Computed values

r2SCAN run on hexagonal SiC (4H, P6₃mc) with 1.3×10²¹ P atoms/cm³ occupying 2.78% of the Si positions, neutral impurity under periodic boundary conditions, cubic-like (k) site surrounded by 4 C, site-symmetry group 3m, cell held at the undoped r2SCAN lattice, without spin-orbit coupling (remark: not checked against measurements; another form is close in energy, and other methods may prefer it) finished: number of free electrons per dopant = 1
LAK on r²SCAN geometries run on InGaZnO4 (R3m) with Ti on 11.1% of the Zn sites (1.4×10²¹ cm⁻³), crystal with Ga and Zn in separate layers, periodic array of neutral dopants, at the undoped r2SCAN lattice, no spin-orbit coupling (remark: not checked against measurements; one dopant per cell can't show mixed charge states) finished: number of free electrons per dopant = 1
LAK on r²SCAN geometries run on Si3Ge (P-4m2) with a substitutional Te concentration of 7.5×10²⁰/cm³ (6.25% of Ge lattice sites), long-range-ordered alloy, regularly spaced neutral dopants, constrained to the pristine r2SCAN cell, no SO coupling (remark: not checked against measurements) finished: number of free electrons per dopant = 2
r2SCAN run on Cl-substituted beta-Ga2O3 (C2/m, O-site fraction 1.11%, dopant concentration 6.3×10²⁰ cm⁻³), periodic array of neutral dopants, site beside 3 Ga (1 of them tetrahedral), at the undoped r2SCAN lattice, no spin-orbit coupling (remark: not checked against measurements) finished: number of free electrons per dopant = 1
TASK on r²SCAN geometries run on SnO2:Nb (P42/mnm, 4.17% of the Sn sublattice, [Nb] = 1.1×10²¹ cm⁻³), neutral dopants in a periodic supercell, undoped r2SCAN lattice parameters, without SOC (remark: not checked against measurements; one dopant per cell can't show mixed charge states; dopant states pin the Fermi level, so the carrier count is an estimate) finished: number of free electrons per dopant = 0.08
LAK on r²SCAN geometries run on InGaZnO4 (R3m) doped with tin to 7.7×10²⁰ atoms/cm³ (6.25% of the indium sites), non-SOC calculation, crystal with distinct Ga and Zn layers, ordered array of charge-neutral dopants, undoped lattice constants from r2SCAN (remark: not checked against measurements) finished: number of free electrons per dopant = 1
LAK on r²SCAN geometries run on GaAs (F-43m) with Te on 3.12% of the As sites (6.9×10²⁰ cm⁻³), periodic array of neutral dopants, at the undoped r2SCAN lattice, no spin-orbit coupling (remark: not checked against measurements) finished: number of free electrons per dopant = 1
TASK on r²SCAN geometries run on SnO2 (P42/mnm) with Ta on 4.17% of the Sn sites (1.1×10²¹ cm⁻³), periodic array of neutral dopants, at the undoped r2SCAN lattice, no spin-orbit coupling (remark: not checked against measurements) finished: number of free electrons per dopant = 1
HSE06 on r²SCAN geometries run on ZnO (P63mc) with Si on 2.08% of the Zn sites (8.8×10²⁰ cm⁻³), periodic array of neutral dopants, at the undoped r2SCAN lattice, no spin-orbit coupling (remark: not checked against measurements) finished: number of free electrons per dopant = 2, calculated band gap of the undoped host = 2.513 eV
LAK on r²SCAN geometries run on Si-doped GaAs (F-43m, 6.25% of Ga sites substituted, 1.4×10²¹ cm⁻³), neutral dopants in a periodic supercell, undoped r2SCAN lattice parameters, without SOC (remark: not checked against measurements) finished: number of free electrons per dopant = 1
HSE06 on r²SCAN geometries run on 3C-SiC crystal (F-43m) with 1.5×10²¹ arsenic atoms per cubic centimeter incorporated on 3.12% of its silicon sites, neutral dopants in a periodic supercell, undoped r2SCAN lattice parameters, without SOC (remark: not checked against measurements) finished: number of free electrons per dopant = 1, calculated band gap of the undoped host = 2.223 eV
LAK on r²SCAN geometries run on SiGe (F-43m) with P on 3.7% of the Ge sites (8.7×10²⁰ cm⁻³), ordered alloy, periodic array of neutral dopants, at the undoped r2SCAN lattice, no spin-orbit coupling (remark: not checked against measurements) finished: number of free electrons per dopant = 1
r2SCAN run on SnO2:P (P42/mnm, 6.25% of the Sn sublattice, [P] = 1.7×10²¹ cm⁻³), neutral dopants in a periodic supercell, undoped r2SCAN lattice parameters, without SOC (remark: not checked against measurements) finished: number of free electrons per dopant = 1
HSE06 on r²SCAN geometries run on InGaZnO4:Zr (R3m, 25% substitution on the Zn site, [Zr] = 3.1×10²¹ cm⁻³), non-SOC calculation, crystal with distinct Ga and Zn layers, ordered array of charge-neutral dopants, undoped lattice constants from r2SCAN (remark: not checked against measurements) finished: number of free electrons per dopant = 2, calculated band gap of the undoped host = 2.996 eV
TASK on r²SCAN geometries run on hexagonal SiC (4H, P6₃mc) with 1.3×10²¹ Sb atoms/cm³ occupying 2.78% of the C positions, periodically repeated neutral dopants, h site coordinated by 4 Si, r2SCAN lattice constants of the pristine host, site symmetry 3m, no SOC (remark: not checked against measurements; another form is close in energy, and other methods may prefer it) finished: number of free electrons per dopant = 1
HSE06 on r²SCAN geometries run on heavily doped Si (Fd-3m) with Te substituting for 1.56% of the host atoms (7.7×10²⁰ cm⁻³), neutral dopants in a periodic supercell, undoped r2SCAN lattice parameters, without SOC (remark: not checked against measurements) finished: number of free electrons per dopant = 2, calculated band gap of the undoped host = 1.142 eV
HSE06 on r²SCAN geometries run on SnO2:Cl (P42/mnm, 2.08% of the O sublattice, [Cl] = 1.1×10²¹ cm⁻³), periodic dopants (q = 0, site sym. mm2), undoped r2SCAN cell, w/o SOC (remark: not checked against measurements; another form is close in energy, and other methods may prefer it) finished: number of free electrons per dopant = 1
HSE06 on r²SCAN geometries run on hexagonal SiC (4H, P6₃mc) with 3.0×10²¹ N atoms/cm³ occupying 6.25% of the C positions, neutral impurity under periodic boundary conditions, cubic-like (k) site surrounded by 4 Si, site-symmetry group 3m, cell held at the undoped r2SCAN lattice, without spin-orbit coupling (remark: not checked against measurements; another form is close in energy, and other methods may prefer it) finished: number of free electrons per dopant = 1
TASK on r²SCAN geometries run on heavily zirconium-doped ZnO (P63mc, 6.25% of the zinc replaced, 2.6×10²¹ dopant atoms/cm³), neutral dopants in a periodic supercell, undoped r2SCAN lattice parameters, without SOC (remark: not checked against measurements) finished: number of free electrons per dopant = 2
r2SCAN run on As-substituted 4H-SiC (P63mc, dopant concentration 3.8×10²⁰ cm⁻³, 0.781% of C positions), periodically repeated neutral dopants, h site coordinated by 4 Si, r2SCAN lattice constants of the pristine host, site symmetry 3m, no SOC (remark: not checked against measurements; another form is close in energy, and other methods may prefer it) finished: number of free electrons per dopant = 1
TASK on r²SCAN geometries run on F-43m 3C-SiC with 0.926% As occupancy of the C site (4.5×10²⁰ cm⁻³), neutral dopants in a periodic supercell, undoped r2SCAN lattice parameters, without SOC (remark: not checked against measurements) finished: number of free electrons per dopant = 1
TASK on r²SCAN geometries run on heavily antimony-doped ZnO (P63mc, 2.78% of the zinc replaced, 1.2×10²¹ dopant atoms/cm³), without spin-orbit coupling, r2SCAN cell size and shape kept as before doping, periodically spaced neutral dopants, local point group 3m (remark: not checked against measurements; another form is close in energy, and other methods may prefer it; one dopant per cell can't show mixed charge states) finished: number of free electrons per dopant = 1
HSE06 on r²SCAN geometries run on monoclinic β-Ga2O3 (C2/m) with 2.78% of the O atoms replaced by Br (1.6×10²¹ cm⁻³), periodic array of neutral dopants, site beside 3 Ga (1 of them tetrahedral), at the undoped r2SCAN lattice, no spin-orbit coupling (remark: not checked against measurements; forms that distort the whole host were lower) finished: number of free electrons per dopant = 1
TASK on r²SCAN geometries run on Ge (Fd-3m) with Bi on 1.56% of the Ge sites (6.8×10²⁰ cm⁻³), periodic array of neutral dopants, at the undoped r2SCAN lattice, no spin-orbit coupling, conduction band edge taken at L (remark: not checked against measurements) finished: number of free electrons per dopant = 1
r2SCAN run on ZnO (P63mc) with Ga on 2.08% of the Zn sites (8.8×10²⁰ cm⁻³), periodic array of neutral dopants, at the undoped r2SCAN lattice, no spin-orbit coupling (remark: not checked against measurements) finished: number of free electrons per dopant = 1
r2SCAN run on Cl-doped In2O3 (Ia-3, 9.5×10²⁰ cm⁻³, 2.08% of O sites substituted), neutral dopants in a periodic supercell, undoped r2SCAN lattice parameters, without SOC (remark: not checked against measurements) finished: number of free electrons per dopant = 1
LAK on r²SCAN geometries run on monoclinic β-Ga2O3 (C2/m) with 4.17% of the Ga atoms replaced by W (1.6×10²¹ cm⁻³), neutral dopants periodically arranged on Cs sites with 6-fold oxygen coordination, undoped lattice constants from r2SCAN, SOC omitted (remark: not checked against measurements; one dopant per cell can't show mixed charge states; dopant states pin the Fermi level, so the carrier count is an estimate) finished: number of free electrons per dopant = 0.05
TASK on r²SCAN geometries run on InGaZnO4 (R3m) doped with titanium to 4.9×10²⁰ atoms/cm³ (4% of the gallium sites), non-SOC calculation, crystal with distinct Ga and Zn layers, ordered array of charge-neutral dopants, undoped lattice constants from r2SCAN (remark: not checked against measurements) finished: number of free electrons per dopant = 1
TASK on r²SCAN geometries run on Si (Fd-3m) with As on 0.463% of the Si sites (2.3×10²⁰ cm⁻³), periodic array of neutral dopants, at the undoped r2SCAN lattice, no spin-orbit coupling (remark: not checked against measurements) finished: number of free electrons per dopant = 1
r2SCAN run on 3C-SiC crystal (F-43m) with 1.5×10²¹ antimony atoms per cubic centimeter incorporated on 3.12% of its silicon sites, neutral dopants in a periodic supercell, undoped r2SCAN lattice parameters, without SOC (remark: not checked against measurements) finished: number of free electrons per dopant = 1
TASK on r²SCAN geometries run on hexagonal SiC (4H, P6₃mc) with 1.3×10²¹ As atoms/cm³ occupying 2.78% of the Si positions, neutral impurity under periodic boundary conditions, cubic-like (k) site surrounded by 4 C, site-symmetry group 3m, cell held at the undoped r2SCAN lattice, without spin-orbit coupling (remark: not checked against measurements; another form is close in energy, and other methods may prefer it) finished: number of free electrons per dopant = 1
HSE06 on r²SCAN geometries run on InAs (F-43m) with Se on 6.25% of the As sites (1.1×10²¹ cm⁻³), periodic array of neutral dopants, at the undoped r2SCAN+rVV10 lattice, no spin-orbit coupling (remark: not checked against measurements) finished: number of free electrons per dopant = 1, calculated band gap of the undoped host = 0.377 eV